CsLiNb2O6 (P-3) by r2SCAN → volume 17 Å3/atom
cubic Ge2H2O3 (Fd-3m, No. 227) by r2SCAN+rVV10 → density ρ 3.91 g cm⁻³, energy relative to competing phases 159 meV atom⁻¹, E_coh 4.16 eV atom⁻¹